First-principles data

GeSi3 (Cc), +1.5% uniaxial strain along [100]
functional: DFT (PBEsol)
density of electronic states g(E) within roughly 0.2 eV on either side of the Fermi level: 0.150 states/eV per atom
E_strain: 1.767 meV atom⁻¹
applied uniaxial stress (σ > 0 for tension): 2.009 GPa

NiCoZrSi2 (I-4m2), +2% uniaxial strain along [001]
functional: r²SCAN+SOC
density of electronic states g(E) within roughly 0.2 eV on either side of the Fermi level: 0.415 states/eV per atom
maximum local spin moment: 0.938 μ_B
largest absolute orbital contribution to an atom's magnetic moment: 0.037 μ_B

Al3Cu2PtZr3 (P-62m)
functional: HSE06 hybrid DFT
density of electronic states g(E) within roughly 0.2 eV on either side of the Fermi level: 0.368 states/eV per atom
Hill-averaged shear modulus GH: 80.35 GPa
Hill-averaged Young's modulus: 202.3 GPa
elastic stiffness c11: 228.5 GPa
elastic stiffness c12: 80.68 GPa
elastic stiffness c13: 106.4 GPa

Ti3NbSb2P2 (P3m1)
functional: r²SCAN+SOC
density of electronic states g(E) within roughly 0.2 eV on either side of the Fermi level: 0.408 states/eV per atom

fluorite-type NiSi2
functional: HSE06 hybrid DFT
density of electronic states g(E) within roughly 0.2 eV on either side of the Fermi level: 0.239 states/eV per atom
avg. Fermi velocity vF: 7.614 10⁵ m/s

Ru2ZrHfSb2 (P-4m2)
functional: SCAN+rVV10
density of electronic states g(E) within roughly 0.2 eV on either side of the Fermi level: 1.220 states/eV per atom

Cd2NiCo (P4/mmm)
functional: DFT (PBEsol)
density of electronic states g(E) within roughly 0.2 eV on either side of the Fermi level: 0.814 states/eV per atom
avg. Fermi velocity vF: 2.486 10⁵ m/s
Hill-averaged shear modulus GH: 54.84 GPa
Hill-averaged Young's modulus: 145.9 GPa
elastic stiffness c11: 248.5 GPa
elastic stiffness c12: 52.55 GPa

Al2Ru2LaB (P4/mmm)
functional: HISS
density of electronic states g(E) within roughly 0.2 eV on either side of the Fermi level: 0.272 states/eV per atom

Ru3CN2 (Amm2)
functional: HSE06 hybrid DFT
density of electronic states g(E) within roughly 0.2 eV on either side of the Fermi level: 0.359 states/eV per atom

MoCuF6 (R-3)
functional: PBEsol+SOC
density of electronic states g(E) within roughly 0.2 eV on either side of the Fermi level: 0.708 states/eV per atom
maximum local spin moment: 1.158 μ_B
largest absolute orbital contribution to an atom's magnetic moment: 0.143 μ_B

NbK2F4 (I4/mmm)
functional: WC
density of electronic states g(E) within roughly 0.2 eV on either side of the Fermi level: 0.740 states/eV per atom

BiMn3I3 (Pm), on the lattice of Zn3BiI3
functional: DFT (PBEsol)
density of electronic states g(E) within roughly 0.2 eV on either side of the Fermi level: 0.851 states/eV per atom
electron spin polarization in an energy window around EF: -84.34 %
maximum local spin moment: 4.255 μ_B

Au5Cr (P2/m)
functional: SCAN+rVV10
remark: not the ground state
density of electronic states g(E) within roughly 0.2 eV on either side of the Fermi level: 0.344 states/eV per atom
electron spin polarization in an energy window around EF: 4.83 %
maximum local spin moment: 3.902 μ_B

ZnCuY2P2O2 (P-4m2)
functional: BEEF-vdW
density of electronic states g(E) within roughly 0.2 eV on either side of the Fermi level: 0.241 states/eV per atom

Zn3HgS4 (Cmmm)
functional: DFT (PBEsol)
density of electronic states g(E) within roughly 0.2 eV on either side of the Fermi level: 0.170 states/eV per atom

YAg5 (F-43m)
functional: BLYP
density of electronic states g(E) within roughly 0.2 eV on either side of the Fermi level: 0.636 states/eV per atom

B2 IrAl (Pm-3m)
functional: r2SCAN meta-GGA
density of electronic states g(E) within roughly 0.2 eV on either side of the Fermi level: 0.224 states/eV per atom
avg. Fermi velocity vF: 4.018 10⁵ m/s

Cu3Hf2Sc (P4/mmm)
functional: AM05
density of electronic states g(E) within roughly 0.2 eV on either side of the Fermi level: 1.213 states/eV per atom

hcp Ag (P63/mmc)
functional: DFT-LDA
density of electronic states g(E) within roughly 0.2 eV on either side of the Fermi level: 0.285 states/eV per atom
avg. Fermi velocity vF: 12.90 10⁵ m/s

Ni2Ti2Si (Immm)
functional: HSE06 hybrid DFT
density of electronic states g(E) within roughly 0.2 eV on either side of the Fermi level: 0.513 states/eV per atom

PbGe4Si (P3m1)
functional: MS2
density of electronic states g(E) within roughly 0.2 eV on either side of the Fermi level: 0.113 states/eV per atom

InNi2Zr (P63/mmc)
functional: HSE06 hybrid DFT
density of electronic states g(E) within roughly 0.2 eV on either side of the Fermi level: 0.502 states/eV per atom

InTiHf3 (Imm2), +3% uniaxial strain along [100], other dimensions held
functional: r2SCAN meta-GGA
density of electronic states g(E) within roughly 0.2 eV on either side of the Fermi level: 0.900 states/eV per atom
E_strain: 8.713 meV atom⁻¹
applied uniaxial stress (σ > 0 for tension): 4.356 GPa

FeB-type TiSi
functional: LDA (VWN)
density of electronic states g(E) within roughly 0.2 eV on either side of the Fermi level: 0.317 states/eV per atom